Computed values

When Ca on Y's site next to Hf on Y's site in cubic Y2O3 (Ia-3) (charge +1, spin 1/2, on the Y site with 6 O at a mean 2.28 Å and the Y site with 6 O at a mean 2.28 Å, about C1 symmetry, nucleus: O with 4 Y at 2.25 to 2.33 Å, 2.85 Å from the atom with the most spin) is calculated with r2SCAN on HSE06 geometries (remark: the sign means little, as η is near 1), the ¹⁷O quadrupole coupling constant is 1.10 MHz. When a vacant oxygen site near the boundary between amorphous Al2O3 and the (-201) face of β-phase Ga2O3 (distance to interface 1 = 3.7 Å, in a-Al2O3, Al coordination number 3) is calculated with HSE06 hybrid DFT (remark: one site in one model; a metastable level; this method missed its lab check), the vertical level above valence band of β-Ga2O3 (charge 0 to +1) is 2.52 eV, the reorganization energy in the final charge state, q = 0 → +1 is 1.57 eV and the ΔQ (+1/0) is 3.2 amu^½ Å. We ran r2SCAN on HSE06 geometries on Ti on Al's site next to Y on Al's site in wurtzite AlN (P63mc) (charge -1, spin 1, about Cs symmetry, nucleus: Al with 4 N at 1.83 to 1.91 Å, 3.17 Å from the atom with the most spin, mean of 2 alike) and found that its e²qQ/h of ²⁷Al is -3.69 MHz and its Voronoi spin population of the atom is 0.010 electrons. When W on Ta's site in Ta4N3 (I4/mmm) (vacancy-ordered rock-salt structure, the lowest of the inequivalent sites) is calculated with optB86b-vdW on r2SCAN geometries (remark: not checked against measurements), the solution energy of W relative to bulk W and bulk Ta is 1.36 eV. When an O atom (bonded to 3 In at 2.00 to 2.22 Å) in non-crystalline In2O3 (non-defective cell, melt-quench realization 7) is calculated with LAK on r2SCAN geometries (remark: such values missed their lab check; a learned potential made the glass; the sign means little, as η is near 1), the ¹⁷O QCC (C_Q) is 4.50 MHz. We ran r2SCAN ΔSCF on r2SCAN+rVV10 geometries on an In atom (bonded to 3 C, and to O of the surface) of intact adsorbed InMe3 on clean m-HfO2(001) (adsorption density 0.95 nm⁻²) (remark: its lab check passed, but had no case like this; the surface is metastable, as it has a lower form; its calibration, in a metal, may not carry over) and found that its E_B(In 3d5/2) (adsorbate-free surface E_vac = 0, calibrated to one experimental line) is 450.20 eV. When a B atom (in BCl2; bonded to 2 Cl, and to O of the surface) of reacted BCl3 (split into BCl2 (on O) and CH3Cl (with CH3 from the slab, with no bond to the surface)) on α-cristobalite SiO2(101) with 4.9 OCH3 per nm² (coverage 0.61 per nm²) is calculated with HSE06 ΔSCF on r2SCAN+rVV10 geometries (remark: not checked against measurements; other products may be lower), the ΔE_B(B 1s) relative to B bound to 3 Cl in BCl3(g) is -1.85 eV. When an O atom (bonded to 1 In and 2 Ga; 3.77 Å from the defect) at an O vacancy (charge +2; the missing O was bonded to 3 Ga; nearest metals Ga at 1.8 Å, Ga at 1.9 Å, Ga at 3.3 Å, Ga at 3.5 Å and Ga at 3.6 Å) in amorphous indium gallium oxide with an atomic In:Ga ratio of 1:5 is calculated with HSE06 on r2SCAN geometries (remark: such values missed their lab check; a learned potential made the glass; includes a lasting rearrangement of the glass; the sign means little, as η is near 1), the ¹⁷O QCC (C_Q) is 4.23 MHz. We ran r2SCAN meta-GGA on an O atom (bonded to 1 In and 3 Zn; 2.97 Å from the defect) at an O vacancy with one H 2.6 Å away (charge -1; as H on metal; the missing O was bonded to 2 In and 2 Zn; the metals nearest to the vacant site are In at 1.6 Å, In at 1.9 Å, Zn at 2.6 Å, Zn at 2.7 Å and Zn at 2.9 Å) in amorphous In-Ga-Zn oxide (In:Ga:Zn = 5:1:6) (remark: such values missed their lab check; a learned potential made the glass; it may ionize in a larger cell; metals trap two of the electrons, and in HSE06 such forms are almost never as stable as charge +1) and found that its ¹⁷O QCC (C_Q) is -1.59 MHz and its η (EFG) is 0.71. We ran rev-vdW-DF2 on Mo(PhEt)2 adsorbed on Mo(321) precovered with 7.8 O per nm² (1.67 nm² cell, PhEt: ethylbenzene) (remark: a pose with a barely broken bond is lower; an adsorbate's ring lies on the surface, and has nearly left its metal; an adsorbed state may be short-lived) and found that its shortest adsorbate-surface Mo-Mo bond length is 2.71 angstrom, its minimum bond length from adsorbed-species carbon to surface molybdenum is 2.14 angstrom, its maximum C–C bond distance in the adsorbate is 1.54 angstrom, its max. Mo-C bond length (adsorbate) is 2.58 angstrom and its Mo-H bond length of the adsorbed species is 2.15 angstrom. We ran B2GP-PLYP-D3(BJ)//ωB97X-D3(BJ) on the gas-phase ion-pair formation e⁻ + Cu(nacnac)(CNMe) → Cu(CNMe)⁻ (as loosely held pieces) + nacnac⁺ (rearranged) + e⁻ (CNMe: methyl isocyanide, nacnac: N,N'-dimethyl-2,4-pentanediiminato) (remark: not checked against measurements) and found that its thermochemical threshold E_th(0 K) is 8.18 eV. When silver at the coincidence-lattice interface of iridium (111) with the (0001) face of β-phase Si3N4 (Γ = 1/1.60 atoms/nm², 25:3 interface supercell, twisted by 30°, Si3N4 lattice strained 3.2% and 3.2%) is calculated with RPBE (remark: the same calculation in r2SCAN missed its lab check; an idealized interface, with no sites tried inside the Si3N4; the fracture surfaces are metastable), the free-surface minus interface segregation energy per solute atom (Rice-Wang, negative = embrittling), with the solute on the Ir fracture surface is -0.32 eV.